Computed values

* CuPt3, film with its surfaces parallel to the (110) planes, roughly 10 Å in thickness, a {100} face of the cubic parent, outermost platinum substituted with palladium: DFT-r2SCAN work function 4.98 eV
* A15 AuNb3: DFT-r2SCAN density of states within about 0.4 eV of the Fermi level 1.146 states/eV per atom